When a barium-for-silicon substitution (BaSi) in silicon carbodiimide nitride [Aea2, #41] is calculated with r2SCAN (remark: this charge state isn't settled), the Bader charge of the Ba atom in charge state +2 is 1.63 e and the Bader charge of the Ba atom in charge state +1 is 1.61 e.